Computed values

hybrid DFT (HSE06) predicts that the point defect Vac_{Zr} in HfZrO4 (HZO) in Pc (polar orthorhombic phase, Hf and Zr in alternate (001) planes, charge -1, spin 1/2, about C1 symmetry, nucleus: O with 1 O at 1.32 Å, 1 Zr at 2.29 Å and 1 Hf at 2.38 Å, 1.32 Å from the atom with the most spin) (remark: the state is in doubt) has a p contribution to the site's PAW-sphere spin magnetisation of 0.274 electrons.